Computed values

HSEsol gives MgCd2O3 (space group Cmc21) a magnetic moment of 0.00 μB per atom.
r2SCAN predicts that Pd6NbMg (space group P4/mmm, tetragonal) has an energy width of the hyperbolic regime of 0.07 eV, a chroma of 2, a CIELAB lightness of 83, an a* (+ red, − green) of -1, a color coordinate b* of 1 and a minimum plasma energy over polarizations of 2.36 eV.
r2SCAN+rVV10 gives LaBa4O5 (space group I4, tetragonal) a mass density of 6.38 g cm⁻³, a ΔE vs. competing phases of 18 meV atom⁻¹, a crystal binding energy relative to isolated atoms of 5.63 eV per atom and a density of states at the Fermi level of 0.21 per eV per atom.
PBEsol gives Cr2Ta2C3 (space group C2/m, monoclinic) an elastic shear modulus of 172 GPa and a modulus of elasticity of 426 GPa.
r2SCAN gives the (001) ZnSr4 surface (space group I4/mmm, tetragonal) a surface energy σ of 0.38 J/m^2.
r2SCAN gives the (100) Pd12ZrLa3 surface (space group Im-3m, cubic) an electron work function of 4.09 eV.
r2SCAN, with independent particles gives Al4FeMn (space group P4/mmm, tetragonal) a film extinction coefficient at 248 nm of 2.93 and a 248 nm refractive index (RI) of the film of 2.32.
r2SCAN+U gives the (101) Rh2BeO4 surface (space group Pnma, orthorhombic) an ionization energy of 4.92 eV.
r2SCAN predicts that Rh4GdB4 (space group P4_2/nmc, tetragonal) has a computed electronic band gap of 0.00 eV.
r2SCAN+rVV10 gives the (101) surface of YSbTe (space group Pnma) a surface energy σ of 0.80 J/m^2.
Boltzmann equation in r2SCAN predicts that TaInBa4O8 (space group Cmmm, orthorhombic) has a relative coherence contribution to the lattice thermal conductivity at 300 K (r2SCAN) of 11.3 %, a κL anisotropy (max/min) at 300 K from the r²SCAN phonon BTE of 1.35, a lowest directional κL at 300 K (r2SCAN, phonon BTE) of 2.65 W/m-K, a mean relative phonon linewidth at 300 K (r2SCAN) of 3.3 % and an isotropic average of the lattice thermal conductivity tensor at 300 K (Boltzmann transport, r2SCAN meta-GGA) of 3.22 W/m-K.
r2SCAN gives the (11-20) HgCa4Se5 surface (space group R3m, rhombohedral) an ionization energy of 5.18 eV.
r2SCAN gives AlLi (space group Pm-3m, cubic) a √⟨v_F²⟩ of 12.18 10⁵ m/s, an ωp (E ∥ a) of 7.66 eV, an ωp (E ∥ b) of 7.66 eV and a plasma frequency along the c axis of 7.66 eV.
r2SCAN gives gamma-In2Se3 a highest AO figure of merit for longitudinal acoustic waves of 102.10 10⁻¹⁵ s³/kg, a highest value of the Brillouin figure n⁷p²/(ρv) of 1821.8 10⁻⁹ m² s/kg, a pressure dependence of the mean index of refraction d⟨n⟩/dP of 49.22 10⁻³ per GPa and a largest stress-optical coefficient of 21.67 per TPa.
r2SCAN with the coupling to phonons gives In4PdSr (space group Cmcm, orthorhombic) an electronic heat capacity coefficient calculated with r2SCAN, after any correction for spin-orbit interaction of 7.23 mJ/(mol K²).
the Bethe-Salpeter equation for an X-ray absorption spectrum (on r2SCAN's bands) gives InSiS3 (space group P-31m, trigonal) a σ_abs at the first S K-edge XAS peak (BSE) of 0.26 Mb.